Computed values

When a Ca₄GeS₅(1 0 0) slab [I4, No. 79] (d_slab = 13.3 Å) is calculated with HSE06, the calculated energy band gap is 3.03 eV.

When MgCdSe₂ [I4̄2d, No. 122] is calculated with SCAN+rVV10 (remark: doubtful: it includes the strain energy of another functional's geometry), the enthalpy of formation is -1.05 eV atom⁻¹.

When wurtzite BP is calculated with HSE12s, the calculated widest gap in the density of states around E_F is 1.637 eV and the calculated ε(lowest unoccupied) − ε(highest occupied) is 1.637 eV. In experiments on BP (F-43m), the band gap is 2.1 eV (indirect).

When TaTi₂Ni₃Al₁₈ [C2, No. 5] is calculated with r2SCAN, the crystal density is 4.382 g/cm^3, the avg. NN distance r_NN is 2.665 Å, the cell parameter a is 8.839 Å, the lattice parameter b is 11.75 Å, the lattice parameter c is 7.567 Å and the lattice parameter β (conventional cell) is 115.2 degrees.

We ran HSE06 on a ScPd₄As₂(0 0 1) slab [P4₂/mnm, No. 136] (d_slab = 8.0 Å) and found that its calculated energy band gap is 0.00 eV.

We ran vdW-DF3-opt1 on K2HgGeSe4 [I-42m] and found that its CBM effective mass is 0.45 m_e.

When TiTaO₄ [P2/c, No. 13] is calculated with v2-sregTM, the calculated energy band gap is 0.00 eV.

When Se substituting for Te in K2TeBr4I2 [I4/m] (1 in 4) is calculated with r2SCAN, the substitution energy E_sub is 1.23 eV.

When a W₃MoCr₂(1 1 0) slab [P4/mmm, No. 123] (d_slab = 6.5 Å) is calculated with r2SCAN, the E_surf is 3.42 J/m².

We ran r2SCAN+SOC on a Ba₂N₂F(0 1 0) slab [C2/c, No. 15] (d_slab = 6.2 Å) and found that its workfunction is 1.51 eV.

We ran HSE06 on MgTl₂SnTe₄ [I4̄2m, No. 121] and found that its cell parameter a is 8.642 Å and its lattice parameter c is 7.210 Å.

When Pb substituting for Sn (6-fold site) in Ir2PdSn4 [R-3m] (1 in 16) is calculated with r2SCAN+rVV10, the substitution energy E_sub is 0.52 eV.

We ran r2SCAN on the neutral Va_Co defect in V₂Co₂Zn [P4/mbm, No. 127] (simulation box of 30 atoms) and found that its mean radial shift ⟨Δr⟩ of the defect's first neighbours (negative if inward) is -0.057 Å and its maximum host-atom displacement is 0.176 Å.

When the (010) surface of Y5HfN6 [C2/m] (15.2 Å film) is calculated with r2SCAN+D3(BJ)-ATM, the near-Fermi-level density of states (DOS, window half-width ≈ 0.2 eV) is 0.227 states/eV per atom.

When Mg substituting for Pd in VPd3 [Pm-3m] (1 in 24) is calculated with PBEsol, the near-Fermi-level density of states (DOS, window half-width ≈ 0.4 eV) is 0.984 states/eV per atom, the spin polarization around the Fermi energy is 79.15 % and the largest local spin magnetic moment μ_spin is 1.438 μ_B.

We ran MACE-MPA-0 (machine-learned potential) on the neutral Co_Sc defect in ScCoCuIn [F4̄3m, No. 216] (32-site supercell, all Δμ = 0 relative to the elemental phases) and found that its defect formation energy is 1.67 eV.

We ran vdW-DF2 on the (110) surface of Cs2MnCl6 [Fm-3m] (14.3 Å film) and found that its magnetic moment per atom is 0.33 μB/atom.

We ran HSE06 on Ca3SnSe4 [P4/mmm] and found that its volume is 26.6 Å³/atom.

We ran PET-MAD-S 1.6 (machine-learned potential) on MoIr8 [I4/mmm] and found that its Hill shear modulus is 189.1 GPa, its modulus of elasticity (Hill average) is 460.6 GPa, its elastic stiffness coefficient c11 is 532.3 GPa, its elastic stiffness coefficient c12 is 113.0 GPa, its elastic stiffness coefficient c13 is 170.3 GPa and its elastic stiffness coefficient c33 is 480.2 GPa.

We ran r2SCAN+D3(BJ)-ATM on a neutral Ca vacancy in CaScS2 [R-3m] (28-atom cell) and found that its near-Fermi-level density of states (DOS, window half-width ≈ 0.4 eV) is 0.381 states/eV per atom.

When a Zr₂PdGe₂(1 0 0) slab [P4/mbm, No. 127] (d_slab = 13.2 Å) is calculated with r2SCAN+D3(BJ)-ATM, the workfunction is 3.42 eV.

When Co₃RhAs₄S₄ [R3, No. 146] is calculated with PBEsol, the highest zone-center phonon frequency of the computed cell is 388.5 cm⁻¹, the median optical excitation energy is 2.737 eV and the excess enthalpy over a mechanical mixture of P213 RhAsS and P213 CoAsS is 11.98 meV atom⁻¹.

When Ni₂ZrGe₂ [I4/mmm, No. 139] is calculated with PET-OMat-S (machine-learned potential), the Hill shear modulus is 46.96 GPa, the modulus of elasticity (Hill average) is 127.8 GPa, the elastic stiffness coefficient c11 is 193.1 GPa, the elastic stiffness coefficient c12 is 113.2 GPa, the elastic stiffness coefficient c13 is 141.0 GPa and the elastic stiffness coefficient c33 is 213.5 GPa.

When a Mg₃La₄Ge(1 1 0) slab [P4/mmm, No. 123] (d_slab = 13.9 Å) is calculated with r2SCAN+SOC (remark: doubtful: it includes the strain energy of another functional's geometry), the E_surf is 0.81 J/m².